compound	space group	case	method	calculated band gap [eV]	observed
FeZn	#221	-	GW (G0W0 from PBEsol)	0.0	-
LaGa2AlSb4	C2/m	on the lattice of InGa2AlSb4	r²SCAN	0.0	-
LaInO3	#194	-3% uniaxial strain along [11-20]	DD-PBE0	4.3	-
ordered Cd0.5Hg0.5S0.5Te0.5	#8	+1.2% shear strain between [010] and [001]	PBEsol	0.0	-
SiSe2	C2221	-	LDA	1.8	SiSe2 (phase not stated): band gap = 2.4 eV
Hf3TaN	Pm-3m	-	vdW-DF	0.0	-
ordered BeHgSe1.5S0.5	#6	-	optPBE-vdW	0.4	-
TaNi5Al4	#123	-	AM05	0.0	-